Compound & Symmetry & Case & Theory & Remark & Result \\
\hline
amorphous phase of In-Ga-Zn-O with 1:1:2 cation stoichiometry & - & Ga atom (bonded to 4 O at 1.80 to 1.92 Å), sample 4, generated by quenching, no defect introduced & r²SCAN & such values missed their lab check; a learned potential made the glass & quadrupole coupling C_Q of ⁷¹Ga 17.2 MHz; field-gradient asymmetry η 0.70 \\
the reaction cyclo[CH2CH2CH2CH2CH2CH2CH2CH2]* → cyclo[CH2CH2CH2CH2CH2CH2CH2CH]* + H* on Ir(211) & - & - & harmonic transition-state theory on r2SCAN+rVV10//rev-vdW-DF2 & the same calculation in rev-vdW-DF2 missed its lab check on barriers & log10 of the forward rate constant in s⁻¹ (200 °C) 10.5; log10 of the forward rate constant in s⁻¹ (300 °C) 10.9; log10 of the forward rate constant in s⁻¹ (400 °C) 11.2; log10 of the backward rate constant in s⁻¹ (300 °C, per site at unit coverages) 2.7; log10 of the reaction probability per collision from the gas (300 °C) 0.0 \\
orthorhombic Ni-Al compound Ni$_5$Al$_3$ & Cmmm & $\mathrm{Al_{Ni}}$, Ni(4h), setting with a < b & r2SCAN + dilute-defect thermodynamics & not checked against measurements & effective formation energy at low temperature (stoichiometric crystal) 1.59 eV \\
gallium nitride & - & $\mathrm{Ga_{N}}$, charge +1, spin 3/2, about C3v symmetry, nucleus: Ga with 3 N at 1.92 Å and 1 Ga at 2.34 Å, 2.34 Å from the atom with the most spin & HSE06 & - & quadrupole coupling eQVzz/h of ⁶⁹Ga 38.3 MHz; field-gradient asymmetry η 0.00; net spin on the atom (in its Voronoi cell) 0.185 electrons; net s spin on the atom (in its PAW sphere) 0.011 electrons; net p spin on the atom (in its PAW sphere) 0.095 electrons; net d spin on the atom (in its PAW sphere) 0.029 electrons \\
β-phase Si$_3$N$_4$ (0001) surface with areal densities of 6.0 NH$_2$/nm² and 6.0 NH/nm² & - & band of the rock of CH3 bonded to N (the 4th highest in wavenumber of 4 such; one mode per cell) at the reacting site after the step N-H* + SiMe2(NMe2)2 → N-SiMe2(NMe2)* + HNMe2, 1.5 nm² per periodic cell & PBEsol & not checked against measurements; the product may have lower forms; rough, from few k-points & infrared intensity (per cell, summed over both in-plane directions) 0.9 km/mol \\
Pd_4 on clean W-terminated WC(0001) & - & lowest-energy structure found, unreacted with the surface & RPBE & the same calculation in r2SCAN+rVV10 missed its lab check; a larger cell may hold a lower, longer shape; this method wrongly makes the bulk metal magnetic & energy per atom relative to the bulk metal -0.72 eV \\
gas-phase abstraction Rh(EtCp)(chd) + H → Rh(cyclo[C(CH2CH2)CHCHCHCH])(chd) + H2 & - & chd: 1,3-cyclohexadiene & transition-state theory with Eckart tunneling on ωB97M-V//ωB97X-D3(BJ) & not checked against measurements; the pair may be trapped as a complex & log10 of the reaction probability per collision (100 °C, high-pressure limit) -7.6; log10 of the reaction probability per collision (200 °C, high-pressure limit) -6.6; log10 of the reaction probability per collision (300 °C, high-pressure limit) -5.9; log10 of the reaction probability per collision (400 °C, high-pressure limit) -5.3 \\
melt-quenched amorphous InGaZnO$_4$ (quench rate 270 K/ps) & - & O vacancy (charge +1; the missing O was bonded to 2 In, 1 Ga and 1 Zn; nearest metals Ga at 1.9 Å, Zn at 2.0 Å, In at 2.2 Å, In at 2.3 Å and Ga at 3.7 Å) & HSE06 & not checked against measurements; a learned potential made the glass; it may ionize in a larger cell & energy relative to the mean of the two neighbouring charge states (positive if this form is never stable) 0.85 eV \\
PtSi & Pnma & Al on Pt's site & PBEsol & not checked against measurements; the crystal distorts easily, so it may depend on the cell & formation energy relative to that of Al's most stable site (extreme Pt-rich limit, where a native defect costs no energy) 2.89 eV; formation energy relative to that of Al's most stable site (extreme Si-rich limit, where a native defect costs no energy) 0.96 eV; formation energy relative to that of Al's most stable site (chemical potentials midway between their two extremes) 1.92 eV \\
methylated amorphous SiO2 (a model of SiOCH), with 2.8 Si-CH3 and 1.4 OH per nm² & - & reaction O-H* + Ir(acac)3 → O-Ir(acac)2* + Hacac (Ir(acac)3 = tris(acetylacetonato)iridium) at a full inhibitor layer of (dimethylamino)trimethylsilane (bound by SiMe3(NMe2) + H* → SiC3H9* + C2H7N; 0.7 per nm²), 1.45 nm² cell & HSE06-D3(BJ)//r2SCAN+rVV10 & not checked against measurements; crowded by its periodic images; one patch of a glass that a learned potential made; the slab may have a lower form & activation barrier (from the adsorbed state) 2.48 eV \\
bare Si(001)-2×1 surface & - & reaction SiH2Cl2(g) → SiHCl2* + H* (dissociative adsorption) at neighbouring atoms of two dimers in one row (bare Si and bare Si), in-plane supercell area 2.36 nm² & transition-state theory on HSE06-D3(BJ)//r2SCAN+rVV10 & r2SCAN+rVV10 missed its lab check on barriers; the path was followed in a higher electronic state & log10 of the rate of crossing the barrier in s⁻¹ (from the gas at 1 Torr, per free site, 400 °C) 2.7; log10 of the rate of crossing the barrier in s⁻¹ (from the gas at 1 Torr, per free site, 600 °C) 2.4; log10 of the rate of crossing the barrier in s⁻¹ (from the gas at 1 Torr, per free site, 800 °C) 2.3; log10 of the rate of crossing the barrier in s⁻¹ (from the gas at 1 Torr, per free site, 1000 °C) 2.3; log10 of the rate constant of crossing the barrier in s⁻¹ (from the adsorbed state, 400 °C) 9.7; log10 of the rate constant of crossing the barrier in s⁻¹ (from the adsorbed state, 600 °C) 10.2 \\
transfer of the cyclo-CCHCHCHCHCH ligand from the Mo adatom of Mo(cyclo-CCHCHCHCHCH)* to the Mo(111) surface & - & - & harmonic transition-state theory on r2SCAN+rVV10//rev-vdW-DF2 & the same calculation in rev-vdW-DF2 missed its lab check on barriers; no saddle was found on the path & log10 of the forward rate constant in s⁻¹ (200 °C) 2.4; log10 of the forward rate constant in s⁻¹ (300 °C) 4.5; log10 of the forward rate constant in s⁻¹ (400 °C) 6.1; log10 of the backward rate constant in s⁻¹ (300 °C, per site at unit coverages) 9.7 \\
layered hexagonal (held flat) GaN with La on 8.33% of the cation sites & - & clamped to the wurtzite phase's (0001) plane at +1% biaxial strain, one quasi-random Ga44La4N48 cell & LDA & the same calculation in HSE06 missed its lab check & calculated band gap (counting any defect levels) 1.8 eV \\
Rh(CO) adsorbed on Al/Rh-terminated RhAl(110) & - & - & rev-vdW-DF2 & - & shortest bond from adsorbate Rh to surface Al 2.37 Å; shortest bond from adsorbate Rh to surface Rh 2.83 Å; Rh-C bond length within the adsorbate 1.86 Å; C-O bond length within the adsorbate 1.16 Å \\
gas-phase dissociative ionization e⁻ + MeNHNH2 → N2H3 + CH3⁺ + 2 e⁻ & - & parent molecule: methylhydrazine & r2SCAN-D4//ωB97X-D3(BJ) & - & thermochemical threshold energy at 0 K 12.54 eV \\
rearranged, otherwise clean β-Ga$_2$O$_3$(010) slab with HF adsorbed at an areal density of 2.9 nm⁻² & - & 1.37 nm² slab cell & r2SCAN+rVV10 & a rebuilt layer, which a real surface needn't reach & mean Bader charge before the modification (surface O bonded to 1 H of the added atoms) -1.24 e; mean Bader charge after the modification (surface O bonded to 1 H of the added atoms) -1.27 e; mean length of the intact back bonds to Ga before the modification (surface O bonded to 1 H of the added atoms) 1.831 Å; mean length of the intact back bonds to Ga after the modification (surface O bonded to 1 H of the added atoms) 1.921 Å \\
cleavage of hydrogen from surface-bound MoH$_2$, with MoH and H both staying adsorbed, on Mo$_3$Si(110) terminated by silicon & - & - & harmonic transition-state theory on optB88-vdW//rev-vdW-DF2 & the same calculation in rev-vdW-DF2 missed its lab check on barriers & log10 of the forward rate constant in s⁻¹ (200 °C) 10.3; log10 of the forward rate constant in s⁻¹ (300 °C) 10.8; log10 of the forward rate constant in s⁻¹ (400 °C) 11.2 \\
the gas-phase dissociation SiOClBr⁺ → SiClBr + O⁺ & - & - & ωB97M-V//ωB97X-D3(BJ) & not checked against measurements & dissociation energy at 0 K 8.68 eV \\
transition state of the gas-phase reaction Si(CH3)3(NHSi(CH3)3) + SiF(OH)(OSiH3)2 → Si(CH3)3(OSiF(OSiH3)2) + Si(CH3)3(NH2) & - & singlet path; second reactant: a molecular model of a silanol beside a fluoride; surface modeled: silica & ωB97X-D3(BJ) & - & H-N distance (forming bond) 1.04 Å; H-N Mayer bond order (forming bond) 0.83 \\
MgAl2O4 spinel & Fd-3m & Hf on Al's site & DD-RSH-CAM & a lower state may be missing; this method missed its lab check on levels & emission width at 300 K (hole capture at charge 0) 0.81 eV \\
individual W ad-atom on W(110) whose topmost layer has one in four atoms replaced by In & - & - & RPBE & the same calculation in r2SCAN+rVV10 missed its lab check on metal adatoms; the adatom is metastable, as it's lower once it enters or rearranges the surface; the added element's arrangement is assumed & adsorption energy from the free atom (negative if bound) -6.003 eV \\
Si dangling bond (backed by three O) with added Cl near the interface of nitrided SiO2 on Si(001) & - & d$_{int}$ = 5.9 Å (in a-SiO$_2$, from interface #1) & HSE06 & one site in one model; the site was built around H, so may be tight; a lower structure may be missing; not checked against measurements & passivation reaction energy (negative if exothermic) exchanging atoms with Cl2 molecules (Fermi level at mid-gap of Si) -2.37 eV; passivation reaction energy (negative if exothermic) from HCl, releasing 1/2 H2 (Fermi level at mid-gap of Si) -1.39 eV \\
isolated titanium adatom on an unsupported 2H-WTe$_2$ monolayer & - & - & r2SCAN+rVV10 & the same atoms are lower as another defect; not checked against measurements & formation energy when neutral (from hcp Ti) 2.26 eV \\
gas-phase silylation reaction SiHCl$_3$ + SiH$_4$ → SiH$_3$SiHCl$_2$ + HCl & - & - & CCSD(T)//ωB97X-D3(BJ) & not checked against measurements & activation enthalpy at 298 K (from separated reactants, singlet path) 261.2 kJ/mol \\
wurtzite-structured Ga$_{0.67}$Sc$_{0.33}$N(0001) thin film with nitrogen-terminated MoN(0001) top and bottom electrodes shorted together & - & 8 cation monolayers, alloy ordered with zigzag chains of the minor cation, misfit taken up by straining the NiAs-type MoN, atomically abrupt interfaces, no domain walls & r2SCAN+rVV10 & not checked against measurements; an electrode reconstructed & out-of-plane polarization in the film's middle as a share of the bulk's 99 % \\
P42/nmc tetragonal HfO$_2$:(Nb,N), Nb on 6.25% of cation sites, N on 3.12% of anion sites & - & zero external stress, random alloy modelled by one Hf$_{30}$Nb$_2$O$_{62}$N$_2$ SQS & LDA & not checked against measurements & shortest edge of the pseudocubic cell 5.000 Å; middle edge of the pseudocubic cell 5.004 Å; longest edge of the pseudocubic cell 5.104 Å \\
polar orthorhombic (Pca21) HfO$_2$ with Ba on 3.12% of the cation sites and compensating vacancies on 1.56% of the O sites & - & +2% biaxially strained (111) film, disorder represented by a single Hf$_{31}$BaO$_{63}$ SQS, concerted polarization flip along the tetragonal pathway & PBEsol & the same calculation in r2SCAN+rVV10 missed its lab check; the tetragonal structure is no minimum here, so the path may pass by others; real films switch at far lower fields & intrinsic coercive field from the path's steepest slope (forward) 14.2 MV/cm; intrinsic coercive field from the path's steepest slope (backward) 7.0 MV/cm \\
trigonal Ni-Al compound Ni$_2$Al$_3$ & P-3m1 & off-center H on the Al site, 1a sublattice of Al & RPBE + defect scattering theory & not checked against measurements & residual resistivity in the dilute limit (averaged over directions) 11.0 μΩ cm per at.% \\
orthorhombic Al-Ni compound Al$_3$Ni & Pnma & $\mathrm{Ni_{Al}}$, Wyckoff multiplicity 4, site symmetry .m. & PBEsol + dilute-defect thermodynamics & not checked against measurements & effective (Arrhenius) formation energy at 300 °C (stoichiometric crystal) 1.44 eV; effective (Arrhenius) formation energy at 300 °C (0.2 at.% excess Al) 2.85 eV; effective (Arrhenius) formation energy at 300 °C (0.2 at.% excess Ni) 0.39 eV \\
amorphous SiO$_2$ capped with amorphous Al$_2$O$_3$ & - & O vacancy (charge 0; 0.6 Å into the amorphous Al2O3 from the interface; nearest its centre are Si at 1.5 Å, Al at 1.6 Å and O at 2.5 Å) in a stack & PBEsol on HSE06 geometries & atoms' shifts narrowly missed their lab check; one small model of the interface & initial-state Si 2p binding-energy shift caused by the defect (one atom 1.5 Å from the defect's centre) -0.30 eV; initial-state Al 2p binding-energy shift caused by the defect (one atom 1.6 Å from the defect's centre) 0.14 eV; initial-state O 1s binding-energy shift caused by the defect (one atom 2.5 Å from the defect's centre) -0.04 eV; initial-state O 1s binding-energy shift caused by the defect (one atom 2.6 Å from the defect's centre) -0.01 eV; initial-state O 1s binding-energy shift caused by the defect (one atom 2.7 Å from the defect's centre, the 3rd highest in value of 3 sorts there) -0.19 eV; initial-state O 1s binding-energy shift caused by the defect (one atom 2.7 Å from the defect's centre, the 2nd highest in value of 3 sorts there) -0.10 eV \\
Al(Me-amd) adsorbed on Al/Co-terminated CoAl(110) & - & Me-amd: N,N'-dimethylacetamidinate & RPBE//rev-vdW-DF2 & the same calculation in rev-vdW-DF2 missed its lab check & formation energy (against Al(s), CH4(g), NH3(g) and H2(g)) 3.19 eV \\
pair of neutral P and Ta atoms in vacuum & - & lowest electronic state located, positive if the negative end points away from Ta & scalar-relativistic r2SCAN & - & dipole moment (0.6 Å apart) 3.86 D; dipole moment (0.7 Å apart) 3.47 D; dipole moment (0.8 Å apart) 2.79 D; dipole moment (0.9 Å apart) 2.28 D; dipole moment (1 Å apart) 1.42 D; dipole moment (1.1 Å apart) 0.27 D \\